First-principles data

Task: estimate the r²SCAN result for a Zn atom (neighbours O at 1.89, 1.92, 1.95 and 2.08 Å; nearest metal Ga at 3.15 Å; 2.8 Å from the defect) at interstitial H (charge 0; as H on metal; nearest metals Zn at 1.7 Å, Ga at 2.1 Å, Zn at 2.8 Å, Ga at 3.2 Å and In at 3.4 Å) in a-InGaZnO4 (cooling rate 3 K/ps) (remark: a learned potential made the glass; this form is never the stable one in HSE06).
Answer: net s spin on the atom (in its PAW sphere) -0.001 electrons, net p spin on the atom (in its PAW sphere) -0.001 electrons and net d spin on the atom (in its PAW sphere) 0.001 electrons